Simulation summary

formula	space group	system	method	remark	result	experiment
Au5Cu3	P4/mmm	(110) surface, 4.0 Å film	DFT (PBEsol)	-	surface energy 1.38 J/m²	-
La$_3$Rh$_2$In$_3$	#189	-	HSEsol	-	theoretical band gap 0.00 eV	-
Mg$_3$Cd$_3$S$_2$Se$_4$	#156	Br on the S site (next to 4 Mg), 1 in 8	WC	-	theoretical widest gap near the Fermi level 0.956 eV; theoretical gap between filled and empty levels 0.000 eV	-
Ir$_8$Cu	#139	-	DFT (PBEsol)	-	lowest optical phonon at the zone centre (negative if imaginary) 108.8 cm⁻¹	-
YSc$_3$Ni$_4$ (10$\bar{1}$0)	#166	5.1 Å film	r2SCAN meta-GGA	-	surface energy 1.49 J/m²	-
Pt$_2$PdCu$_3$	#123	neutral missing Cu atom (next to 4 Cu, 4 Pd and 4 Pt), 54-atom cell, from the pure elements	DFT (PBEsol)	-	defect formation energy 1.55 eV	-
EuCuGa$_3$ (100)	#107	4.2 Å film	HSE06 hybrid DFT	not the ground state	spin polarisation near the Fermi level -25.71 %; largest spin moment on one atom 7.018 μB	-
YRuSb$_2$	#129	-	DFT (PBEsol)	-	volume 22.2 Å³ per atom	-
ZrSn3S7Se	P1	neutral S vacancy (site 6 of 7), 24-atom cell, from the pure elements	rVV10	-	defect formation energy 1.40 eV	-
PtAgCu$_2$	#166	Co on the Pt site, 25% Co	r²SCAN+rVV10	-	density of states within about 0.4 eV of the Fermi level 0.385 states/eV per atom; spin polarisation near the Fermi level -15.69 %; net spin moment of the cell 1.815 μB; largest spin moment on one atom 2.033 μB	-
Mg5Zn3O8	P3m1	neutral Mg vacancy (site 2 of 5), 48-atom cell	MS2	-	net spin moment of the cell 2 μB; largest spin moment on one atom 0.237 μB	-
MoAl5	R-3c	-	HSE06 hybrid DFT	-	density of states within about 0.4 eV of the Fermi level 0.207 states/eV per atom	-
Pd$_3$Ni$_5$Ge$_4$	#6	Pt on the Pd site (site 1 of 3), 1 in 6	DFT (PBEsol)	-	substitution energy 0.13 eV	-
cobalt diselenide	#12	-	r2SCAN meta-GGA	-	energy of formation -0.32 eV per atom	CoSe2 (phase not stated): formation enthalpy = -105.5 kJ/mol (298 K)
Rb2HgC4N4	I41/amd	neutral C-on-N antisite, 44-atom cell	HSE06 hybrid DFT	-	theoretical widest gap near the Fermi level 4.327 eV; theoretical gap between filled and empty levels 2.156 eV; net spin moment of the cell 1 μB; largest spin moment on one atom 0.191 μB	-
HfTa$_2$Nb$_2$C$_5$	#166	W on the Ta site, 1 in 8	mBEEF	doubtful: it includes the strain energy of another functional's geometry	substitution energy 1.82 eV	-